DFT results

We ran PET-OMAD-S (machine-learned potential) on tetragonal HfZr₂CN₂ (I4/mmm) and found that its Hill-averaged shear modulus GH is 147.4 GPa, its E_Hill is 366.3 GPa, its elastic stiffness coefficient c11 is 429.1 GPa, its elastic stiffness coefficient c12 is 191.3 GPa, its elastic stiffness coefficient c13 is 97.59 GPa and its elastic stiffness coefficient c33 is 502.3 GPa.
When rhombohedral Ga₄Al₂N₃P₃ (R3) is calculated with SevenNet-l3i5 (machine-learned potential), the Hill-averaged shear modulus GH is 31.33 GPa, the E_Hill is 83.03 GPa, the elastic stiffness coefficient c11 is 111.5 GPa, the elastic stiffness coefficient c12 is 61.16 GPa, the elastic stiffness coefficient c13 is 51.12 GPa and the elastic stiffness coefficient c33 is 169.5 GPa.
When Ra4TeSH4 (Cmmm) is calculated with HSE06, the Hill-averaged shear modulus GH is 13.23 GPa, the E_Hill is 34.78 GPa, the enthalpy of mixing ΔH_mix from the I4/mmm end members Ra₂TeH₂ and Ra₂SH₂ is 24.23 meV per atom, the Poisson's ratio (Voigt–Reuss–Hill average) is 0.315, the isotropic aggregate VP is 2.746 km/s and the aggregate shear-wave velocity VS is 1.428 km/s.
When monoclinic TlInF₃ (C2/m) is calculated with PET-MAD-S 1.6 (machine-learned potential), the Hill-averaged shear modulus GH is 11.54 GPa, the E_Hill is 30.60 GPa, the Poisson's ratio (Voigt–Reuss–Hill average) is 0.326, the isotropic aggregate VP is 2.570 km/s, the aggregate shear-wave velocity VS is 1.305 km/s and the elastic Debye temperature θD is 164.8 K.
We ran SevenNet-0 (machine-learned potential) on monoclinic YMn₃Al₂Ga₂O₁₂ (C2/m) (remark: not the ground state) and found that its Hill-averaged shear modulus GH is 95.17 GPa, its E_Hill is 243.0 GPa, its highest Γ-point phonon frequency of the simulation cell is 612.3 1/cm, its enthalpy of mixing ΔH_mix from the Im-3 end members YMn₃Al₄O₁₂ and YMn₃Ga₄O₁₂ is 1.794 meV per atom, its Poisson's ratio (Voigt–Reuss–Hill average) is 0.277 and its isotropic aggregate VP is 7.597 km/s.
We ran PET-OMat-S (machine-learned potential) on BaRh2Zn (R3m) and found that its Hill-averaged shear modulus GH is 24.72 GPa, its E_Hill is 66.20 GPa, its elastic stiffness coefficient c11 is 164.1 GPa, its elastic stiffness coefficient c12 is 83.92 GPa, its elastic stiffness coefficient c13 is 14.24 GPa and its elastic stiffness coefficient c33 is 105.0 GPa.
When monoclinic NaAgF₂ (C2/m) is calculated with PBEsol, the Hill-averaged shear modulus GH is 8.29 GPa, the E_Hill is 23.23 GPa, the Poisson's ratio (Voigt–Reuss–Hill average) is 0.401, the isotropic aggregate VP is 3.285 km/s and the aggregate shear-wave velocity VS is 1.334 km/s.
When tetragonal Hf₈B₃C₅ (I4/mmm) is calculated with MACE-MPA-0 (machine-learned potential), the Hill-averaged shear modulus GH is 144.0 GPa, the E_Hill is 356.4 GPa, the highest Γ-point phonon frequency of the simulation cell is 596.7 1/cm, the enthalpy of mixing ΔH_mix from the Fm-3m end members HfC and HfB is 47.36 meV per atom, the Poisson's ratio (Voigt–Reuss–Hill average) is 0.237 and the isotropic aggregate VP is 5.926 km/s.
When hexagonal GdCuIn (P-62m) is calculated with MACE-MPA-0 (machine-learned potential), the Hill-averaged shear modulus GH is 31.55 GPa, the E_Hill is 82.26 GPa, the elastic stiffness coefficient c11 is 112.5 GPa, the elastic stiffness coefficient c12 is 37.28 GPa, the elastic stiffness coefficient c13 is 62.32 GPa and the elastic stiffness coefficient c33 is 80.63 GPa.
We ran PET-OMat-S (machine-learned potential) on Ru5Ni (R32) and found that its Hill-averaged shear modulus GH is 139.4 GPa, its E_Hill is 358.7 GPa, its elastic stiffness coefficient c11 is 476.6 GPa, its elastic stiffness coefficient c12 is 181.5 GPa, its elastic stiffness coefficient c13 is 171.0 GPa and its elastic stiffness coefficient c33 is 523.8 GPa.
When monoclinic Hf₅ZrZn₂P₂ (Cm) is calculated with PET-OMAD-S (machine-learned potential), the Hill-averaged shear modulus GH is 51.36 GPa, the E_Hill is 134.6 GPa, the highest Γ-point phonon frequency of the simulation cell is 440.7 1/cm, the enthalpy of mixing ΔH_mix from the Cmcm end members Zr₃ZnP and Hf₃ZnP is -0.047 meV per atom, the Poisson's ratio (Voigt–Reuss–Hill average) is 0.311 and the isotropic aggregate VP is 4.242 km/s.
When PtPd5 (C2/m) is calculated with MACE-MPA-0 (machine-learned potential), the Hill-averaged shear modulus GH is 52.20 GPa, the E_Hill is 141.5 GPa, the Poisson's ratio (Voigt–Reuss–Hill average) is 0.355, the isotropic aggregate VP is 4.226 km/s, the aggregate shear-wave velocity VS is 2.002 km/s and the elastic Debye temperature θD is 269.2 K.
When tetragonal Cs₂AlH₅ (P4/mmm) is calculated with SevenNet-l3i5 (machine-learned potential), the Hill-averaged shear modulus GH is 12.47 GPa, the E_Hill is 30.00 GPa, the elastic stiffness coefficient c11 is 30.40 GPa, the elastic stiffness coefficient c12 is 2.89 GPa, the elastic stiffness coefficient c13 is 9.76 GPa and the elastic stiffness coefficient c33 is 55.42 GPa.
When rhombohedral In₅NP₄ (R3m) is calculated with PET-MAD-S 1.6+D3(BJ) (machine-learned potential), the Hill-averaged shear modulus GH is 33.21 GPa, the E_Hill is 86.83 GPa, the elastic stiffness coefficient c11 is 124.4 GPa, the elastic stiffness coefficient c12 is 52.03 GPa, the elastic stiffness coefficient c13 is 43.48 GPa and the elastic stiffness coefficient c33 is 149.8 GPa.
We ran MACE-MPA-0 (machine-learned potential) on NiZnGa (P42/mmc) and found that its Hill-averaged shear modulus GH is 46.00 GPa, its E_Hill is 119.3 GPa, its elastic stiffness coefficient c11 is 186.6 GPa, its elastic stiffness coefficient c12 is 15.53 GPa, its elastic stiffness coefficient c13 is 67.15 GPa and its elastic stiffness coefficient c33 is 226.4 GPa.
We ran PBEsol on Zr6N6TeS2 (P-31m) and found that its Hill-averaged shear modulus GH is 80.25 GPa, its E_Hill is 206.2 GPa, its highest Γ-point phonon frequency of the simulation cell is 658.8 1/cm, its enthalpy of mixing ΔH_mix from the P-3m1 end members Zr₂N₂Te and Zr₂N₂S is 43.89 meV per atom, its Poisson's ratio (Voigt–Reuss–Hill average) is 0.285 and its isotropic aggregate VP is 6.630 km/s.
When MgCd3Te3Se (R3m) is calculated with HSE06, the Hill-averaged shear modulus GH is 14.87 GPa, the E_Hill is 39.85 GPa, the enthalpy of mixing ΔH_mix from the P-43m end members MgCd₃Te₄ and MgCd₃Se₄ is 11.03 meV per atom, the Poisson's ratio (Voigt–Reuss–Hill average) is 0.340, the isotropic aggregate VP is 3.447 km/s and the aggregate shear-wave velocity VS is 1.698 km/s.
We ran GAM on orthorhombic InGa₃As₂Sb₂ (Cmm2) and found that its Hill-averaged shear modulus GH is 28.52 GPa, its E_Hill is 69.42 GPa, its Poisson's ratio (Voigt–Reuss–Hill average) is 0.217 and its empirical-model Hv is 4.307 GPa.
When LiAuS2 (C2/m) is calculated with PBEsol, the Hill-averaged shear modulus GH is 18.34 GPa, the E_Hill is 48.49 GPa and the Poisson's ratio (Voigt–Reuss–Hill average) is 0.322.
We ran PBEsol on monoclinic Pb₇S₃Se₄ (C2/m) and found that its Hill-averaged shear modulus GH is 30.94 GPa, its E_Hill is 78.38 GPa, its Poisson's ratio (Voigt–Reuss–Hill average) is 0.267, its isotropic aggregate VP is 3.461 km/s and its aggregate shear-wave velocity VS is 1.953 km/s.
When cubic MnSnNi₆ (Fm-3m) is calculated with PET-OMat-S (machine-learned potential), the Hill-averaged shear modulus GH is 75.80 GPa, the E_Hill is 197.4 GPa, the highest Γ-point phonon frequency of the simulation cell is 293.2 1/cm, the enthalpy of mixing ΔH_mix from the Pm-3m end members MnNi₃ and SnNi₃ is 38.08 meV per atom, the Poisson's ratio (Voigt–Reuss–Hill average) is 0.302 and the isotropic aggregate VP is 5.454 km/s.
When tetragonal BaPbTiNbO₆ (I4/mmm) is calculated with MACE-MPA-0 (machine-learned potential), the Hill-averaged shear modulus GH is 75.29 GPa, the E_Hill is 195.1 GPa, the highest Γ-point phonon frequency of the simulation cell is 619.7 1/cm, the enthalpy of mixing ΔH_mix from the P4/mmm end members Pb₂TiNbO₆ and Ba₂TiNbO₆ is -3.428 meV per atom, the Poisson's ratio (Voigt–Reuss–Hill average) is 0.296 and the isotropic aggregate VP is 6.046 km/s.
We ran SevenNet-0 (machine-learned potential) on quaternary Heusler CrFeCoGe and found that its Hill-averaged shear modulus GH is 10.64 GPa, its E_Hill is 31.38 GPa, its elastic stiffness coefficient c11 is 225.1 GPa, its elastic stiffness coefficient c12 is 193.3 GPa, its elastic stiffness coefficient c44 is 8.10 GPa and its Poisson's ratio (Voigt–Reuss–Hill average) is 0.474.
We ran SevenNet-0 (machine-learned potential) on orthorhombic Ca₂PdAu (Cmmm) and found that its Hill-averaged shear modulus GH is 18.16 GPa, its E_Hill is 48.69 GPa, its elastic stiffness coefficient c11 is 70.33 GPa, its elastic stiffness coefficient c12 is 42.36 GPa, its elastic stiffness coefficient c13 is 41.07 GPa and its elastic stiffness coefficient c33 is 68.05 GPa.
When rhombohedral PtNi₂Si₄ (R-3m) is calculated with PET-OMat-S (machine-learned potential), the Hill-averaged shear modulus GH is 58.87 GPa, the E_Hill is 157.3 GPa, the elastic stiffness coefficient c11 is 226.6 GPa, the elastic stiffness coefficient c12 is 157.0 GPa, the elastic stiffness coefficient c13 is 81.95 GPa and the elastic stiffness coefficient c33 is 349.8 GPa.
We ran SevenNet-l3i5+D3(BJ) (machine-learned potential) on rhombohedral AgAu₃In₄O₈ (R-3m) and found that its Hill-averaged shear modulus GH is 31.49 GPa, its E_Hill is 87.20 GPa, its elastic stiffness coefficient c11 is 158.6 GPa, its elastic stiffness coefficient c12 is 81.95 GPa, its elastic stiffness coefficient c13 is 106.9 GPa and its elastic stiffness coefficient c33 is 288.0 GPa.
We ran MACE-MPA-0 (machine-learned potential) on tetragonal SrRh₂Zn₂ (I4/mmm) and found that its Hill-averaged shear modulus GH is 26.42 GPa, its E_Hill is 70.66 GPa, its elastic stiffness coefficient c11 is 108.4 GPa, its elastic stiffness coefficient c12 is 31.46 GPa, its elastic stiffness coefficient c13 is 69.85 GPa and its elastic stiffness coefficient c33 is 114.5 GPa.
We ran PBEsol on tetragonal Pb₃Sn₂SSe₄ (I4/mmm) and found that its Hill-averaged shear modulus GH is 28.12 GPa, its E_Hill is 72.20 GPa, its elastic stiffness coefficient c11 is 91.71 GPa, its elastic stiffness coefficient c12 is 62.74 GPa, its elastic stiffness coefficient c13 is 12.53 GPa and its elastic stiffness coefficient c33 is 141.8 GPa.
When tetragonal CaPb₄Te₄Se (I4/m) is calculated with PET-OMat-S (machine-learned potential), the Hill-averaged shear modulus GH is 19.99 GPa, the E_Hill is 51.04 GPa, the elastic stiffness coefficient c11 is 83.76 GPa, the elastic stiffness coefficient c12 is 22.05 GPa, the elastic stiffness coefficient c13 is 9.01 GPa and the elastic stiffness coefficient c33 is 94.93 GPa.
We ran r2SCAN on RhAsTe (P213) and found that its Hill-averaged shear modulus GH is 84.29 GPa, its E_Hill is 207.6 GPa, its elastic stiffness coefficient c11 is 275.2 GPa, its elastic stiffness coefficient c12 is 55.51 GPa, its elastic stiffness coefficient c44 is 70.53 GPa and its Poisson's ratio (Voigt–Reuss–Hill average) is 0.231.
When tetragonal MoRh₅Ga₄ (P4/mmm) is calculated with PET-OMAD-S (machine-learned potential), the Hill-averaged shear modulus GH is 83.46 GPa, the E_Hill is 220.6 GPa, the elastic stiffness coefficient c11 is 345.5 GPa, the elastic stiffness coefficient c12 is 117.0 GPa, the elastic stiffness coefficient c13 is 176.3 GPa and the elastic stiffness coefficient c33 is 237.2 GPa.
We ran SevenNet-l3i5 (machine-learned potential) on monoclinic MnCo₄Pd (P2/m) and found that its Hill-averaged shear modulus GH is 61.00 GPa, its E_Hill is 156.8 GPa, its Poisson's ratio (Voigt–Reuss–Hill average) is 0.286, its isotropic aggregate VP is 4.730 km/s, its aggregate shear-wave velocity VS is 2.591 km/s and its elastic Debye temperature θD is 374.7 K.